Simulation summary

Ca2PdAu (Fm-3m), (110) surface, 5.0 Å film by r2SCAN+SOC → work function Φ 2.58 eV
Al₄Pd₅Ta (110) (P4/mmm, no. 123), 6.3 Å film by DFT (r2SCAN) → work function Φ 4.71 eV
GaPt₄Sc₅ (110) (P4/mmm, no. 123), 9.3 Å film by vdW-DF-C09 → work function Φ 3.39 eV
SSc₂Se (112̄0) (R3m, no. 160), 9.1 Å film by DFT (PBEsol) → work function Φ 3.28 eV
Hf₂N₆Sc₃Zr (010) (C2/m, no. 12), 4.8 Å film by hybrid DFT (HSE06) → work function Φ 2.77 eV
Zr2Pd2AlSb (I-42d), (110) surface, 11.0 Å film by DFT (r2SCAN) → work function Φ 3.88 eV
CoIrScSn (110) (F4̄3m, no. 216), 8.9 Å film by r2SCAN+rVV10 → work function Φ 4.12 eV
ScNi2B2C, (100) film, about 8 Å thick (on the ordered crystal's own axes), with Pd for the outermost Ni by DFT (PBEsol) → work function Φ 4.56 eV
Au₂BaCa (110) (Fm3̄m, no. 225), 10.7 Å film by MS0 → work function Φ 2.20 eV
Hf6VAs2 (P-62m), (10-10) surface, 12.7 Å film by HISS → work function Φ 3.63 eV
platinum monoboride, film, in (100) orientation,, about 8 Å thick, with Co for the outermost Pt by DFT (r2SCAN) → work function Φ 5.24 eV
PdSi₂Zr₂ (100) (Immm, no. 71), 3.8 Å film by SG4 → work function Φ 3.68 eV